At the HSE06 on r²SCAN geometries level, a Zn atom (bonded to 4 O; 3.62 Å from the defect) at interstitial H (charge -1; as a hydroxyl; nearest metals Ga at 2.4 Å, In at 2.5 Å, Zn at 2.6 Å, In at 2.7 Å and Zn at 2.7 Å) in amorphous InGaZnO4 (cooled at 270 K/ps) (remark: such values missed their lab check; a learned potential made the glass; it may ionize in a larger cell; metals trap two of the electrons, and in HSE06 such forms are almost never as stable as charge +1; includes a lasting rearrangement of the glass) shows a ⁶⁷Zn NQCC (C_Q) of -24.9 MHz.
At the HSE06 on r²SCAN geometries level, a Zn atom (bonded to 4 O; 3.44 Å from the defect) at an O vacancy (charge 0; the missing O was bonded to 2 In and 1 Zn; nearest metals In at 1.7 Å, Zn at 1.7 Å, In at 1.8 Å, Zn at 3.4 Å and Zn at 3.5 Å) in a-In-Zn-O (cation ratio In:Zn = 1:1) (remark: such values missed their lab check; a learned potential made the glass) shows a ⁶⁷Zn NQCC (C_Q) of 21.2 MHz.
At the LAK on r²SCAN geometries level, a Zn atom (bonded to 4 O at 1.96 to 2.02 Å) in amorphous Ga-Zn oxide (Ga:Zn = 1:5) (defect-free, quenched sample 2) (remark: such values missed their lab check; a learned potential made the glass) shows a ⁶⁷Zn NQCC (C_Q) of -14.4 MHz.